Computed values

Compound & Symmetry & Case & Method & Remark & Electron effective mass m* [m_0] \\
\hline
CuGaSiTe$_4$ & I-4 & cell parameters taken from CuInSiTe$_4$ & WC & doubtful & 0.13 \\
pyrochlore-type La$_2$Zr$_2$O$_7$ & - & +2.4% (111) biaxial strain & r2SCAN meta-GGA & - & 1.07 \\
β-MgMoO$_4$ & C2/m & +4.5% uniaxial strain parallel to [100] & r2SCAN meta-GGA & - & 3.22 \\
Cd2Hg2Zn4SeS7 & Pm & +3% shear strain between [010] and [001] & r2SCAN meta-GGA & - & 0.13 \\
RbIBr$_6$ & P-1 & - & r2SCAN meta-GGA & doubtful & 0.91 \\
C12H18Cd2Cl4N6Te2 & P-1 & - & r2SCAN+D3(BJ) & doubtful & 4.98 \\
CsRbK$_2$Sr$_4$Bi$_4$ & I4mm & - & WC & - & 0.16 \\
BaSr$_2$ZnTe$_4$ & P2/m & - & HSE06 hybrid DFT & - & 0.15 \\
HgZn3S4 & P3m1 & -1% biaxial strain in the (0001) plane & HSE06 hybrid DFT & - & 0.18 \\
CdGa$_4$As$_4$Se & Cm & - & HSE06 hybrid DFT & - & 0.06 \\
LuAlH4F2 & I4/mmm & - & r2SCAN meta-GGA & - & 0.70 \\
SiBr$_3$ & R-3 & - & TASK & - & 2.41 \\
La$_3$AuO$_6$ & P2/m & - & DFT (PBEsol) & - & 1.42 \\
CaSe & R-3m & - & HSE06+D3 & - & 0.34 \\
Li3GaN2 & Ia-3 & - & WC & - & 0.33 \\
CrSCl & Pmmn & +1% (001) biaxial strain & TASK & - & 0.49 \\
SnS$_2$ & R-3m & - & r2SCAN meta-GGA & - & 0.50 \\
Ta$_2$O$_5$ & C2/m & uniaxial strain ∥ [001]: +2.4%, transverse dimensions constant & HSE06 hybrid DFT & - & 0.72 \\
Na$_4$BaAs$_2$ & R-3m & (10-10) plane strained biaxially by +3%, remaining dimensions unchanged & DFT (PBEsol) & - & 0.06 \\
AlHf2NbO8 & I-4m2 & - & mBJ & - & 1.50 \\
Cd2AlIn3Se8 & R-3m & - & BEEF-vdW & - & 0.06 \\
SrCaPd$_2$O$_6$ & Amm2 & uniaxial strain ∥ [010]: -2.4%, transverse dimensions constant & TASK & doubtful & 1.65 \\
Mg$_5$ZnS$_2$Te$_4$ & P3m1 & - & SOGGA & - & 0.19 \\
Pb$_2$HgS$_2$I$_2$ & C2/m & - & rev-vdW-DF2 & - & 0.34 \\